Simulation summary

crystal  theory  remark  result
monoclinic molybdenum dioxide (100) contact on lithium cobalt oxide (0001), coincidence cell 2  r2SCAN+rVV10 with HSE06 band edges  this method failed a lab check: a barrier's change between two metals on one substrate  electron barrier height 2.51 eV; hole barrier height 1.74 eV
hafnium nitride on top of gallium arsenide (110)  r2SCAN with HSE06 band edges  this method failed a lab check: a barrier's change between two contacts on one III–V crystal; this method failed a lab check: a barrier's change between two nitrides or other such compounds on Si or Ge  electron barrier height 0.775 eV; hole barrier height 0.451 eV
holmium arsenide (100) contact on barium oxide (100)  r2SCAN+rVV10 with HSE06 band edges  this method failed a lab check: a barrier's change between two metals on one substrate; 4f levels left out  electron barrier height 0.0794 eV; hole barrier height 3.15 eV
Im-3m W(110) on Pnma Ca3SiO(001)  r2SCAN+rVV10 with HSE06 band edges  this method failed a lab check: a barrier's change between two metals on one substrate  electron barrier height 0.854 eV; hole barrier height -0.301 eV
trititanium aluminide (0001) contact on BaMg₂P₂(0001)  r2SCAN+rVV10 with HSE06 band edges  this method failed a lab check: a barrier's change between two metals on one substrate  electron barrier height 0.104 eV; hole barrier height 1.65 eV
I41md NbP(001) on Cmc21 Si2N2O(110)  r2SCAN+rVV10 with HSE06 band edges  this method failed a lab check: a barrier's change between two metals on one substrate  electron barrier height 3.53 eV; hole barrier height 3.12 eV
P-3m1 TiTe2(0001) on Fm-3m KCl(100)  r2SCAN+rVV10 with HSE06 band edges  this method failed a lab check: a barrier's change between two metals on one substrate  electron barrier height 4.03 eV; hole barrier height 2.56 eV
Ta₄AlC₃(0001) contact on yttrium fluorosulfide (0001)  r2SCAN+rVV10 with HSE06 band edges  this method failed a lab check: a barrier's change between two metals on one substrate  electron barrier height 0.751 eV; hole barrier height 2.78 eV
vanadium digermanide on top of germanium(111)  r2SCAN with HSE06 band edges  -  electron barrier height 0.668 eV; hole barrier height -0.0153 eV
amorphous Si₀.₆Al₀.₄O₁.₈ on a gallium nitride substrate  r2SCAN with hybrid band edges  a learned potential made the glass; this method failed a lab check: barrier for electrons  conduction band offset (CBO, Si₀.₆Al₀.₄O₁.₈ relative to GaN) 4.02 eV
P-3m1 PtTe2(0001) on P63/mmc MoSe2(0001)  r2SCAN+rVV10 with HSE06 band edges  this method failed a lab check: a barrier's change between two metals on one substrate  electron barrier height 0.532 eV; hole barrier height 0.870 eV
monolayer germanium monosulfide on a nickel monoaluminide (110) electrode  r2SCAN+rVV10 with HSE06 band edges  the sheet didn't stay whole; this method failed a lab check: a barrier's change between two contacts, against spectra  electron barrier height 1.23 eV; hole barrier height 1.17 eV
monolayer α-In₂Se₃ (octahedral indium down) on an osmium(0001) electrode  r2SCAN+rVV10 with HSE06 band edges  the sheet didn't stay whole; this method failed a lab check: a barrier's change between two contacts, against spectra  electron barrier height -0.170 eV; hole barrier height 1.71 eV
platinum(111)/lead fluoride (111) (fluorite type)  r2SCAN+rVV10 with HSE06 band edges  -  electron barrier height 3.32 eV
ScPt(110) contact on samarium oxysulfide (0001), coincidence cell 2  r2SCAN+rVV10 with HSE06 band edges  this method failed a lab check: a barrier's change between two metals on one substrate; 4f levels left out  electron barrier height 0.791 eV; hole barrier height 3.14 eV
osmium(0001)/beryllium oxide (112̄0) (wurtzite type)  r2SCAN+rVV10 with HSE06 band edges  -  electron barrier height 5.34 eV
rhodium(111) contact on scandium oxide (100)  r2SCAN+rVV10 with HSE06 band edges  this method failed a lab check: a barrier's change between two metals on one substrate  electron barrier height 2.32 eV; hole barrier height 3.37 eV
palladium(111) contact on lanthanum oxysulfide (0001), coincidence cell 2  r2SCAN+rVV10 with HSE06 band edges  this method failed a lab check: a barrier's change between two metals on one substrate  electron barrier height 2.19 eV; hole barrier height 1.89 eV
monolayer gallium selenide on a magnesium(0001) electrode  r2SCAN+rVV10 with HSE06 band edges  this method failed a lab check: a barrier's change between two contacts, against spectra  electron barrier height 0.572 eV; hole barrier height 2.42 eV
tin(100)/zirconia(100) (polar orthorhombic hafnia structure)  r2SCAN+rVV10 with HSE06 band edges  -  electron barrier height 1.40 eV
Pm-3m AuZn(100) on Fm-3m SrO(100)  r2SCAN+rVV10 with HSE06 band edges  this method failed a lab check: a barrier's change between two metals on one substrate  electron barrier height 0.917 eV; hole barrier height 3.86 eV
platinum(100) contact on lithium hydride (100)  r2SCAN+rVV10 with HSE06 band edges  this method failed a lab check: a barrier's change between two metals on one substrate  electron barrier height 0.373 eV; hole barrier height 3.59 eV
zirconium(101̄1) contact on magnesium oxide (100)  r2SCAN+rVV10 with HSE06 band edges  this method failed a lab check: a barrier's change between two metals on one substrate  electron barrier height 1.95 eV; hole barrier height 4.75 eV
pentamolybdenum trisilicide (110) contact on gallium arsenate (011̄2)  r2SCAN+rVV10 with HSE06 band edges  this method failed a lab check: a barrier's change between two metals on one substrate  electron barrier height 0.711 eV; hole barrier height 4.60 eV